formula & space group & system & theory & E$_{f}$ [eV] \\
\hline
IrIn$_{2}$ & Fddd, #70 & neutral iridium vacancy, Ir-rich conditions & r²SCAN & 0.79 \\
Co$_{4}$N (tetracobalt nitride) & Pm$\bar{3}$m, #221 & neutral cobalt vacancy, under Co-rich growth conditions, 1a site at x = 0, y = 0, z = 0 & r²SCAN & 0.48 \\
Ruddlesden-Popper strontium orthostannate & I4/mmm, #139 & neutral strontium vacancy, Sr-rich conditions & r²SCAN & 8.72 \\
Ag$_{3}$NSeO$_{3}$ & R3c, #161 & neutral selenium vacancy, Se-rich conditions & r²SCAN & 1.09 \\
sillenite-type Bi$_{12}$GeO$_{20}$ & - & neutral germanium vacancy, Ge-rich conditions & r²SCAN & 7.72 \\
AlGeP & P3m1 & neutral P vacancy, site 1c at 2/3 1/3 0.41, P-rich & r²SCAN & 4.07 \\
SrCaGe & Pnma, #62 & neutral germanium vacancy, Ge-rich conditions & r²SCAN & 3.35 \\
ZrFe6Ge4 & R-3m & neutral Fe vacancy, Fe-rich & r²SCAN & 0.99 \\